formula	symmetry	system	theory	remark	result
the reaction cyclo[CH(SiCl3)CHCHCHCH]* → cyclo[CH(SiCl2)CHCHCHCH]* + Cl* on Si-terminated C49-TiSi2(021) (axes a < c < b)	-	-	harmonic transition-state theory on RPBE//rev-vdW-DF2	DFT didn't follow the whole path	log10 of the backward rate constant in site⁻¹ s⁻¹ at 300 °C and unit coverages -4.6; log10 of the reaction probability per incident gas molecule at 300 °C -21.9
(Zn, W) co-doped anatase TiO$_2$ (1 Zn_Ti + 1 W_Ti in 8 f.u.)	-	lowest-energy arrangement identified, zero stress, space group P$\bar{4}$2m, ideal anatase cell setting with a ≤ b	PBEsol on r2SCAN+rVV10 geometries	not checked against measurements	⟨Z*$_{aa}$⟩ of Ti 6.61 e; mean Born effective charge Z*$_{bb}$ of Ti 6.61 e; average Born effective charge of Ti along the c axis 5.47 e; ⟨Z*$_{aa}$⟩ of Zn 2.90 e; mean Born effective charge Z*$_{bb}$ of Zn 2.90 e; average Born effective charge of Zn along the c axis 2.78 e
Hf–O bond cleavage in Hf(OH)$_3$-OHf(OH)$_3$ (a cluster model of HfO$_2$) by H$_2$SO$_4$ in aqueous solution	-	3 additional explicit water molecules, 1 M preassociated etchant, incoming ligand binds to the metal first	ωB97M-V/C-PCM//B3LYP-D4	this method missed its lab check; in ωB97M-V/SMD it lies below a neighboring minimum, so is no barrier from that side; includes the metal's uptake of water; the metal may hold too few waters; forms with a further bridge, which can be much lower, were left out	relative Gibbs energy of TS2 (hydrogen transfer, 25 °C, separated reactants as zero) -172.7 kJ mol⁻¹
a-In-Ga-O (cation ratio In:Ga = 3:1)	-	Ga atom (bonded to 4 O; 3.49 Å from the defect) at an O vacancy (charge +2; the missing O was bonded to 3 In and 1 Ga; nearest metals In at 2.4 Å, In at 2.4 Å, In at 2.7 Å, Ga at 3.0 Å and Ga at 3.5 Å)	LAK on r2SCAN geometries	such values missed their lab check; a learned potential made the glass; includes a lasting rearrangement of the glass	nuclear quadrupole coupling constant C_Q of ⁷¹Ga 17.1 MHz
oxygen vacancy in amorphous indium–gallium–zinc oxide (In:Ga:Zn atomic ratio 5:1:6)	-	S4 (162-atom structural model)	DFT-r2SCAN	a learned potential made the glass; not checked against measurements	E$_m$ (long-range, from the deepest site), q = +2 1.30 eV
*SiClF → *SiF + *Cl on t-MoSi$_2$(112) (tetragonal phase, Si-terminated)	-	-	harmonic transition-state theory on optB88-vdW//rev-vdW-DF2	the same calculation in rev-vdW-DF2 missed its lab check on barriers	log10 k$_f$(200 °C) in s⁻¹ 8.9; log10 k$_f$(300 °C) in s⁻¹ 9.5; log10 k$_f$(400 °C) in s⁻¹ 10.0
neutral Y atom interacting with a neutral Hf atom in vacuum	-	lowest-energy electronic state found	scalar-relativistic r2SCAN	-	HOMO eigenvalue at an interatomic distance of 0.8 Å -4.52 eV; HOMO eigenvalue at an interatomic distance of 0.9 Å -4.77 eV; HOMO eigenvalue at an interatomic distance of 1 Å -4.24 eV; HOMO eigenvalue at an interatomic distance of 1.1 Å -4.00 eV; HOMO eigenvalue at an interatomic distance of 1.2 Å -4.09 eV; HOMO eigenvalue at an interatomic distance of 1.3 Å -3.27 eV
t-Hf$_{0.75}$Zr$_{0.25}$O$_2$ (space group P42/nmc) with uncompensated vacancies on 1.56% of the O sublattice	-	zero external stress, random alloy modelled by one Hf$_{24}$Zr$_8$O$_{63}$ SQS	DFT-HSE06	not checked against measurements	smallest pseudocubic lattice constant 5.060 angstrom; intermediate pseudocubic lattice parameter 5.060 angstrom; longest pseudocubic axis 5.185 angstrom
alpha-aluminum oxide	R$\bar{3}$c	Fe dopant on an Al site, charge +2, spin 3/2, about C3 symmetry, nucleus: O with 1 Fe at 1.80 Å and 3 Al at 1.93 to 2.13 Å, 1.8 Å from the atom with the most spin, mean of 3 alike	DFT-HSE06	-	¹⁷O A-tensor eigenvalue of smallest magnitude 6.79 MHz; intermediate-magnitude principal value of the ¹⁷O hyperfine tensor -9.40 MHz; largest-magnitude principal value of the ¹⁷O hyperfine tensor -17.6 MHz; core correction A$_{1c}$ to the ¹⁷O Fermi-contact hyperfine coupling 3.70 MHz
unsupported 2-cation-layer (100) slab cleaved from ferroelectric o-Hf$_{0.5}$Zr$_{0.5}$O$_2$ (Pca21)	-	polar direction c, Hf/Zr/Hf/Zr plane sequence, each surface loses 2 O per 26 Å² cell and gains 2 F per O lost	r2SCAN+rVV10	not checked against measurements	surface stress component parallel to the 5.04 Å lattice vector (positive = tensile) 0.43 N/m; tension-positive surface stress at right angles to the cell's 5.04 Å side -0.42 N/m; magnitude of the surface stress f$_{xy}$ (x along the 5.04 Å cell edge) 0.61 N/m
amorphous In-Ga-Zn-O (In:Ga:Zn = 1:2:1)	-	In atom (bonded to 6 O; 3.76 Å from the defect) at an O vacancy holding one H (charge +1; as H on metal; the missing O was bonded to 3 Ga; nearest metals Ga at 1.9 Å, Ga at 2.3 Å, Ga at 2.3 Å, Zn at 2.5 Å and Ga at 3.4 Å)	DFT-r2SCAN	such values missed their lab check, which had only other elements; a learned potential made the glass	¹¹⁵In quadrupolar coupling constant C_Q 201 MHz; EFG asymmetry parameter η 0.38
a-SiC:H with 42 at.% H (modeled as Si$_{40}$C$_{44}$H$_{60}$)	-	one Ar atom, at one supercell's bottleneck, with a closest Ar–H contact of 2.02 Å and its centre 1.6 Å from the nearest atom of the empty host	r2SCAN+rVV10	the glass is a bond-switching model	length of the jump through the saddle point 4.8 angstrom; maximum net displacement of a glass atom in the jump over the barrier 0.5 angstrom; ΔE‡ for that one hop from the shallower to the deeper site (coarser settings) 0.54 eV; migration energy E$_m$ for that individual jump from its deeper side, computed with coarser settings 0.91 eV
P_In in free-standing monolayer InSe	-	-	r2SCAN+rVV10+SOC	such values missed their lab check	(0/-1) level relative to the valence band maximum 2.20 eV; (0/-1) level's depth below the conduction band minimum -0.15 eV; Fermi-level position of the 0/-1 charge-state transition, with the vacuum level as zero -4.04 eV; (-1/-2) level relative to the valence band maximum 2.42 eV; (-1/-2) level's depth below the conduction band minimum -0.37 eV; Fermi-level position of the -1/-2 charge-state transition, with the vacuum level as zero -3.82 eV
a-Ga-Zn-O (cation ratio Ga:Zn = 2:1)	-	O atom (bonded to 2 Ga and 1 Zn at 1.84 to 1.96 Å), defect-free, melt-quenched sample 1	r2SCAN with semicore states	such values missed their lab check; a learned potential made the glass	¹⁷O QCC (C_Q) 6.07 MHz
amorphous In-Ga-Zn-O (In:Ga:Zn = 1:1:2)	-	O atom (bonded to 2 In, 1 Ga and 1 Zn; 2.94 Å from the defect) at interstitial H (charge -1; as H on metal; nearest metals Zn at 1.7 Å, In at 2.1 Å, Zn at 2.3 Å, Ga at 2.6 Å and In at 3.2 Å)	DFT-r2SCAN	not checked against measurements; a learned potential made the glass; usually not the lowest form at this charge; without the cell's charged background, about 0.2 eV higher per unit of positive charge; with the core hole its sign may differ	ΔE$_B$(O 1s, initial state) with respect to the pristine-film O average -0.09 eV; initial-state O 1s core-level binding energy shift relative to the same atom in the defect-free structure -0.19 eV
an isolated pair of neutral Na and Mn atoms	-	lowest electronic state found, head-on collision, by centre-of-mass energy	scalar-relativistic CCSD(T)	not checked against measurements	apsis of the collision at 1 eV 2.271 angstrom; apsis of the collision at 10 eV 1.451 angstrom; apsis of the collision at 30 eV 1.152 angstrom; apsis of the collision at 100 eV 0.864 angstrom; apsis of the collision at 300 eV 0.612 angstrom; apsis of the collision at 1000 eV 0.4136 angstrom
CH$_3$OH adsorbed on the Mo(110) surface at an ethylbenzene precoverage of 1.7 nm⁻²	-	1.75 nm² cell, PhEt: ethylbenzene	r2SCAN+rVV10//rev-vdW-DF2	the same calculation in rev-vdW-DF2 missed its lab check on clean surfaces; the search may have missed a lower arrangement of the layer	adsorption energy E$_{ads}$ (negative = bound) -0.71 eV
electron-impact dissociative attachment of AsFBr$_2$ gas forming AsFBr and Br⁻	-	-	ωB97M-V//ωB97X-D3(BJ)	not checked against measurements	thermochemical reaction threshold ΔE(0 K) -0.63 eV
Ir-Al compound IrAl	Pm$\bar{3}$m	freestanding 1.12 nm (111) film, 13 atomic planes, both outermost planes Al, [1$\bar{2}$1] transport at 300 K	DFT-r2SCAN	not checked against measurements	ballistic conductance per unit width for a Fermi level shift of -0.2 eV 9.74 G₀/nm; ballistic conductance per unit width for a Fermi level shift of -0.1 eV 8.99 G₀/nm; ballistic conductance per unit width for a Fermi level shift of +0.1 eV 7.07 G₀/nm; ballistic conductance per unit width for a Fermi level shift of +0.2 eV 7.36 G₀/nm
gas-phase ion-pair formation e⁻ + tBu-amd → (CH3)3CNCNC(CH3)3⁺ + CH3⁻ + e⁻	-	parent molecule: the neutral radical of the N,N'-di-tert-butylacetamidinato ligand	PBE0-D3(BJ)//ωB97X-D3(BJ)	not checked against measurements	thermochemical reaction threshold ΔE(0 K) 8.80 eV
additional copper atom in the amorphous Ta$_{50}$N$_{32}$O$_{18}$ matrix	-	geometry-optimized from the largest cavities, site average	DFT-r2SCAN	this method missed its lab check; a learned potential made the glass; the glass settled further at some sites; single hops understate the barrier to diffusion	lowest single-hop migration barrier 0.76 eV; transition-state solution energy for the easiest hop, relative to bulk copper 1.82 eV
amorphous InGaZnO4 (cooled at 3 K/ps)	-	O atom (bonded to 2 In, 1 Ga and 2 Zn; to 2 In, 1 Ga and 1 Zn without the defect; 2.43 Å from the defect) at an O vacancy (charge +2; the missing O was bonded to 1 In, 1 Ga and 2 Zn; nearest metals Zn at 2.1 Å, Zn at 2.2 Å, Ga at 2.2 Å, In at 2.3 Å and Ga at 2.9 Å)	LAK on r2SCAN geometries	such values missed their lab check; a learned potential made the glass	¹⁷O QCC (C_Q) -1.94 MHz
Al	Fm-3m	free-standing 1.28 nm diameter [110] nanowire, 23 atoms per repeat	PBEsol on rescaled r2SCAN geometries	-	electronic density of states at the Fermi energy, N(E$_F$) 0.510 states/(eV atom)
amorphous In-Ga-Zn-O (In:Ga:Zn = 1:3:2)	-	O atom (bonded to 2 Ga and 1 Zn; 3.28 Å from the defect) at an O vacancy (charge 0; the missing O was bonded to 1 In, 1 Ga and 1 Zn; nearest metals Zn at 1.7 Å, In at 2.0 Å, Ga at 2.6 Å, Zn at 3.2 Å and Ga at 3.6 Å)	HSE06 on r2SCAN geometries	such values missed their lab check; a learned potential made the glass	¹⁷O QCC (C_Q) 5.81 MHz
Cd-doped layered hexagonal ZnO (33.3% of cation sites, layers held flat)	-	zero external stress, random alloy modelled by one Zn$_{32}$Cd$_{16}$O$_{48}$ SQS	DFT-PBEsol	the same calculation in HSE06 missed its lab check	calculated VBM–CBM gap (counting any defect levels) 0.3 eV
silver subfluoride (Ag2F)	P-3m1	r2SCAN structure	r2SCAN+SOC	-	Sharvin conductance per unit area through the (0001) plane 0.160 ×10¹⁵ S/m²; Sharvin conductance per unit area through the (10$\bar{1}$0) plane 0.386 ×10¹⁵ S/m²; Sharvin conductance per unit area through the (11$\bar{2}$0) plane 0.394 ×10¹⁵ S/m²; Sharvin conductance per unit area through the (10$\bar{1}$1) plane 0.361 ×10¹⁵ S/m²
N on O's site in amorphous In-Ga-Zn oxide (In:Ga:Zn = 4:2:3)	-	-	DD-PBE0	a learned potential made the glass; not checked against measurements, and a related check on crystals missed	SD of the (+1/-1) CTL over sites 0.18 eV; σ[ε(+1/-1) − E$_V$] over sites 0.19 eV
bare Cu(111)	-	reaction Hf(OtBu)4 → Hf(OtBu)3* + OtBu* (Hf(OtBu)4 = tetrakis(tert-butoxo)hafnium) at a full inhibitor layer of ethanol (bound by EtOH → C2H5O* + ½ H2; 4.7 per nm²), less one molecule per cell,, 1.48 nm² cell	r2SCAN+rVV10	not checked against measurements; a product has no bond to the surface, and might desorb; includes a rearrangement of the surface; the inhibitors move aside, over an unknown barrier	reaction energy with the products still adsorbed, referenced to the separated reactants -1.08 eV
CNH$_2$ adsorbed on the Co/Si-terminated CoSi(100) surface	-	-	rev-vdW-DF2	-	nearest-neighbour C_ads–Co_surf distance 1.82 angstrom; nearest-neighbour C_ads–Si_surf distance 1.87 angstrom; internal C-N bond length of the adsorbate 1.32 angstrom; internal N-H bond length of the adsorbate 1.02 angstrom
4-cation-layer rutile (P42/mnm) GeO$_2$(110) slab in vacuum	-	2 by 1 cell, each surface having taken up 2 H$_2$O for every 36 Å²	r2SCAN on r2SCAN+rVV10 geometries	not checked against measurements; sensitive to the arrangement of H	size of the vacuum-level shift from one face to the other 0.00 eV
SiMe4 adsorbed on dried amorphous SiO2, with strained, exposed Si and 1.4 free OH per nm²	-	adsorbed as the whole molecule, 0.69 per square nanometre	HSE06-D3//r2SCAN+rVV10	the same calculation in r2SCAN+rVV10 missed its lab check; one small patch, and a learned potential made the glass; the surface is metastable, as it has a lower form	adsorption energy (negative if bound) -0.59 eV
(In, Sb) co-doped anatase TiO$_2$ (1 In_Ti + 1 Sb_Ti in 8 f.u.)	-	most stable configuration found, fully relaxed cell, P1 symmetry, ideal anatase axes with a ≤ b	r2SCAN+rVV10	not checked against measurements; includes local shifts around the defects	average a-axis polar displacement of titanium atoms 0.018 angstrom; mean polar displacement Δ_Ti along b 0.007 angstrom; average Ti polar off-centering along c 0.004 angstrom